Crystal & Symmetry & Case & Theory & N(E) within ~0.4 eV of EF [states/eV per atom] \\
\hline
LaSc₂Zn & P4/mmm, No. 123 & substitutional lutetium on the scandium site, 1 in 16 & r2SCAN & 1.127 \\
Al₂Cu₄TiZn & P4/mmm, No. 123 & neutral vacant copper site, 32-atom cell & r2SCAN & 0.410 \\
AgAl₆Cu₂Ni & Cm, No. 8 & neutral vacant aluminum site (site 4 of 6), 30-atom cell & optB88-vdW & 0.228 \\
Y3Si2 & P4/mbm & - & r2SCAN & 0.747 \\
rock-salt CdO & - & substitutional gallium on the cadmium site, 1 in 16 & HSE06 & 0.034 \\
Ni3Cu2Ga & Cmmm & - & HSE06 & 0.337 \\
Mo₂NbTi & Fm3̄m, No. 225 & neutral molybdenum antisite on the titanium site, 32-atom cell & r2SCAN & 1.067 \\
BaLaSi₂ & P2₁/m, No. 11 & substitutional strontium on the barium site, 1 in 8 & HSE06 & 0.545 \\